{"formula": "orthorhombic NiPtTaV", "sg": "No. 47", "xc": "r2SCAN", "density of states at the Fermi energy including spin-orbit interaction [per eV per atom]": 0.69, "atomization energy per atom with SOC [eV/atom]": 5.91}
{"formula": "monoclinic Au3GaPd6", "sg": "No. 11", "xc": "r2SCAN", "density of states at the Fermi energy including spin-orbit interaction [per eV per atom]": 0.53}
{"formula": "BaIrAgGe", "sg": "P4/nmm", "xc": "r2SCAN", "density of states at the Fermi energy including spin-orbit interaction [per eV per atom]": 0.41}
{"formula": "tetragonal AuMg5Pt4", "sg": "No. 123", "xc": "r2SCAN", "density of states at the Fermi energy including spin-orbit interaction [per eV per atom]": 0.22}
{"formula": "Ba2Pt12Ga7", "sg": "P-6", "xc": "r2SCAN", "density of states at the Fermi energy including spin-orbit interaction [per eV per atom]": 0.43}
{"formula": "hexagonal Hf6Sb2Ti", "sg": "No. 189", "xc": "r2SCAN", "density of states at the Fermi energy including spin-orbit interaction [per eV per atom]": 0.34}
{"formula": "monoclinic As2Ca2Pt", "sg": "No. 12", "xc": "r2SCAN", "density of states at the Fermi energy including spin-orbit interaction [per eV per atom]": 0.30}
{"formula": "hexagonal BiC2InSc4", "sg": "No. 187", "xc": "r2SCAN", "density of states at the Fermi energy including spin-orbit interaction [per eV per atom]": 0.40}